First-principles data

r2SCAN run on Rb2CeUN4 (#10) finished: m_e* (DOS) = 3.7 m₀, conduction band effective density of states N_c at 300 K = 1.8e+20 per cm³, energy of the next conduction band above the lowest one = 0.19 eV, effective mass of holes = 1.2 m₀, DOS effective mass m*_DOS (holes) = 1.8 m₀, effective valence band density of states (300 K) = 6.2e+19 per cm³